- NbNi6V (P-6m2): GGA-PBEsol enthalpy of formation -0.3 eV atom⁻¹